HSE06 predicts that YZnAsS (space group P3m1, trigonal) has a total magnetic moment per atom of 0.00 Bohr magnetons per atom. HSE06 predicts that zinc-blende GaN (space group F-43m) has a total magnetic moment per atom of 0.00 Bohr magnetons per atom. HSE06 gives In7Ga8Al16IrO48 (space group P1, triclinic) a total magnetic moment per atom of 0.00 Bohr magnetons per atom. r2SCAN predicts that Mg4Rh6CuAs6 (space group Im-3m, cubic) has a total magnetic moment per atom of 0.00 Bohr magnetons per atom. r2SCAN gives tetragonal Mn2Sb (remark: the magnetic order is undecided) a total magnetic moment per atom of 0.29 Bohr magnetons per atom. Experimentally, it has a saturation moment per atom of 0.627 μB (tetragonal). HSEsol predicts that ScZrIr2 (space group P4/mmm, tetragonal) has a total magnetic moment per atom of 0.00 Bohr magnetons per atom. r2SCAN gives CuZn2O3 (space group Imm2) a total magnetic moment per atom of 0.17 Bohr magnetons per atom. r2SCAN+U gives Y7AlW8O32 (space group Fmm2, orthorhombic) (remark: the magnetic order is undecided) a total magnetic moment per atom of 0.17 Bohr magnetons per atom. r2SCAN gives LiSi2BO6 (space group I-42d, tetragonal) a total magnetic moment per atom of 0.00 Bohr magnetons per atom. r2SCAN gives Fe2B3 (space group P6_3/mmc, hexagonal) (remark: the magnetic order is undecided) a total magnetic moment per atom of 0.00 Bohr magnetons per atom. r2SCAN+rVV10 predicts that Pb2Se3 (space group C2/m, monoclinic) has a total magnetic moment per atom of 0.00 Bohr magnetons per atom. PBEsol predicts that ZrIrSi (space group Pnma) has a total magnetic moment per atom of 0.00 Bohr magnetons per atom. r2SCAN+rVV10 predicts that Sc2IrTe6 (space group P-3m1) has a total magnetic moment per atom of 0.00 Bohr magnetons per atom. r2SCAN predicts that LiMn2Si2Te6 (space group R3) has a total magnetic moment per atom of 0.00 Bohr magnetons per atom. r2SCAN gives CsTlSn2O3 (space group P2_13, cubic) a total magnetic moment per atom of 0.00 Bohr magnetons per atom. HSE06+D3 predicts that TlBi4In6AlS18 (space group Pm, monoclinic) has a total magnetic moment per atom of 0.00 Bohr magnetons per atom. r2SCAN predicts that Ni3IrPt2 (space group C2/m) has a total magnetic moment per atom of 0.57 Bohr magnetons per atom. r2SCAN predicts that ScHf3Ni12 (space group Im-3m, cubic) has a total magnetic moment per atom of 0.00 Bohr magnetons per atom. r2SCAN predicts that CaLaPd6 (space group P4/mmm, tetragonal) has a total magnetic moment per atom of 0.00 Bohr magnetons per atom. r2SCAN gives MnPd4I (space group I4/mmm, tetragonal) (remark: the magnetic order is undecided) a total magnetic moment per atom of 0.83 Bohr magnetons per atom. r2SCANh predicts that Ni2Mo3O11 (space group P-1, triclinic) has a total magnetic moment per atom of 0.00 Bohr magnetons per atom. r2SCAN+rVV10 gives Ti2Ru4SnSi (space group I4_1/amd, tetragonal) a total magnetic moment per atom of 0.00 Bohr magnetons per atom. r2SCAN predicts that InTi2N2 (space group P4/nmm, tetragonal) has a total magnetic moment per atom of 0.00 Bohr magnetons per atom. B3LYP gives NaCd11Zn11BO24 (space group P1, triclinic) a total magnetic moment per atom of 0.00 Bohr magnetons per atom. r2SCAN+rVV10 gives BaCaSb (space group I4/mmm, tetragonal) a total magnetic moment per atom of 0.00 Bohr magnetons per atom. r2SCAN gives K2Au3Te3 (space group Fdd2, orthorhombic) a total magnetic moment per atom of 0.00 Bohr magnetons per atom. r2SCAN+rVV10 predicts that Cd4Te2SeS (space group Pc, monoclinic) has a total magnetic moment per atom of 0.00 Bohr magnetons per atom. r2SCAN predicts that Hf2Ni (space group I4/mcm, tetragonal) has a total magnetic moment per atom of 0.00 Bohr magnetons per atom. r2SCAN gives Ni2PtGa3 (space group Cmmm, orthorhombic) a total magnetic moment per atom of 0.00 Bohr magnetons per atom. r2SCAN+rVV10 predicts that CaSn2As2 (space group R-3m, rhombohedral) has a total magnetic moment per atom of 0.00 Bohr magnetons per atom. r2SCAN gives ScIrZn (space group Cmcm) a total magnetic moment per atom of 0.00 Bohr magnetons per atom. r2SCAN predicts that ZrRh (space group Cmcm, orthorhombic) has a total magnetic moment per atom of 0.00 Bohr magnetons per atom.